Compound & Space group & Functional & Volume per atom [Å³/atom] \\
\hline
BaSrPdSi3 & Fmmm, #69 & DFT-r2SCAN & 24.4 \\
YAu2Bi & Fm-3m, #225 & DFT-r2SCAN & 22.9 \\